Simulation summary

GaI$_2$ (#5)
functional: BEEF-vdW
calculated largest eigenvalue gap in the neighborhood of the Fermi level: 2.602 eV
calculated HOMO-LUMO gap: 2.602 eV

Ga2TeS (C2/m), sheet, 1 layer
functional: MGGAC
calculated lowest direct bandgap: 2.321 eV

Na$_3$TlI$_4$ (#65)
functional: DFT-LDA
calculated largest eigenvalue gap in the neighborhood of the Fermi level: 2.980 eV
calculated HOMO-LUMO gap: 2.980 eV

W$_2$CrSe$_4$Te$_2$ (#156), As atom occupying a Se lattice site (site 1 of 4), 1 out of 16
functional: SCAN
remark: doubtful: the moment doesn't fit the electron count, so bands are partly filled on this k-mesh
total spin magnetic moment of the cell: 10.62 μ_B
largest local magnetic moment (spin contribution): 3.136 μ_B

Al2PSb (R3m), (11-20) surface, 4.1 Å film
functional: HSE06 hybrid DFT
surface energy γ: 0.5 J m⁻²

Sr4TiCoO8 (Cmmm), S substituting for O (next to 1 Co), 1 in 16
functional: r2SCAN+rVV10
remark: doubtful: it includes the strain energy of another functional's geometry
substitutional energy: 2.4 eV

Ti4CuGa5 (P4/m)
functional: DFT-LDA
remark: doubtful: it includes the strain energy of another functional's geometry
enthalpy of formation: -0.5 eV atom⁻¹

Ni$_3$In$_2$ (#194)
functional: MACE-MPA-0 (machine-learned potential)
lowest ω$_{opt}$(Γ) (< 0 if imaginary): 45.59 cm⁻¹

WP$_4$ (#15)
functional: r2SCAN+SOC
volume: 16 Å^3/atom

Y$_2$Au$_2$Pb (#136)
functional: r2SCAN meta-GGA
cell length a: 7.996 Å
lattice parameter c: 7.477 Å

UIrSn (P-62m), (10-10) surface, 6.3 Å film
functional: DFT (PBEsol)
work function: 3.2 eV

V6W5Mo (Immm), (001) surface, 6.4 Å film
functional: r2SCAN meta-GGA
average DOS within approximately ±0.2 eV of the Fermi level: 1.078 states/eV per atom

SrCuAs (#194), Pb atom occupying a Cu lattice site, 1 out of 8
functional: r2SCAN meta-GGA
substitutional energy: 1.8 eV

Sn$_2$GeS$_2$Se$_4$ (#12)
functional: rVV10
calculated E$_g$: 0.0 eV

Ru$_2$AgCuNi$_2$ (#6)
functional: DFT (PBEsol)
cell length a: 2.550 Å
cell length b: 4.341 Å
lattice parameter c: 7.038 Å
D$_{calc}$: 10.64 g/cc
average nearest-neighbor distance: 2.528 Å
mean bond length at the Cu site for 12-fold coordination: 2.587 Å

La$_3$Ni$_2$Si$_3$(010) surface (#63), t$_{film}$ = 10.9 Å
functional: r2SCAN+rVV10
average DOS within approximately ±0.2 eV of the Fermi level: 0.588 states/eV per atom

FeAl$_2$ (#70), neutral Fe vacancy, 48-atom supercell
functional: r2SCAN meta-GGA
calculated HOMO-LUMO gap: 0.000 eV

cubic perovskite KVF$_3$
functional: r2SCAN+D3(BJ)-ATM
remark: not the ground state
largest local magnetic moment (spin contribution): 2.411 μ_B

CaAg2SnGe (Cmcm)
functional: r2SCAN meta-GGA
volume: 23 Å^3/atom

PtNi$_5$ (#164)
functional: r2SCAN meta-GGA
calculated E$_g$: 0.0 eV

In4TeSe2S (Pm)
functional: PBEsol+D3(BJ)
effective mass of electrons: 0.09 mₑ

Pb$_2$RuBiO$_6$ (#14)
functional: DFT (PBEsol)
remark: not the ground state
average DOS within approximately ±0.4 eV of the Fermi level: 0.325 states/eV per atom
spin polarization around the Fermi energy: 2.47 %
shear modulus (VRH average): 36.53 GPa
modulus of elasticity (Hill average): 99.08 GPa
largest local magnetic moment (spin contribution): 1.413 μ_B
Poisson's ratio (Voigt–Reuss–Hill average): 0.356

LaZnGe (#119)
functional: HSE06 hybrid DFT
average DOS within approximately ±0.4 eV of the Fermi level: 0.453 states/eV per atom

In$_2$Al$_2$PSb$_3$ (#115), As atom occupying a P lattice site, 1 out of 4
functional: r2SCAN meta-GGA
calculated largest eigenvalue gap in the neighborhood of the Fermi level: 0.784 eV
calculated HOMO-LUMO gap: 0.784 eV

Zn$_3$HgSe$_4$ (#8)
functional: Stillinger-Weber (force field)
volume: 24 Å^3/atom

BaRuIn$_3$ (#166)
functional: r2SCAN meta-GGA
average DOS within approximately ±0.4 eV of the Fermi level: 0.517 states/eV per atom

MgLaZn$_2$In(100) surface (#119), t$_{film}$ = 4.4 Å
functional: HSE12+SOC
calculated E$_g$: 0.0 eV

Sr$_2$PdAg, (110) film, approx. thickness 13 Å, Li instead of the outermost Ag
functional: GAM
remark: doubtful
average DOS within approximately ±0.2 eV of the Fermi level: 0.545 states/eV per atom

IrPtGe$_4$(110) surface (#141), t$_{film}$ = 6.3 Å
functional: r2SCAN meta-GGA
average nearest-neighbor distance: 2.499 Å
vertical distance between the film's topmost and bottommost nuclei: 4.354 Å
minimum nearest-neighbour distance: 2.434 Å

Co$_2$Pt$_2$Ni$_7$ (#12)
functional: r2SCAN meta-GGA
average DOS within approximately ±0.4 eV of the Fermi level: 1.032 states/eV per atom
spin polarization around the Fermi energy: -70.70 %
largest local magnetic moment (spin contribution): 2.032 μ_B

Ni$_{17}$PtSi$_6$ (#5)
functional: r2SCAN+SOC
average DOS within approximately ±0.4 eV of the Fermi level: 0.752 states/eV per atom

Mn$_5$Ga$_6$ (#71)
functional: EV93
total magnetic moment per atom: 1.3 μ_B/atom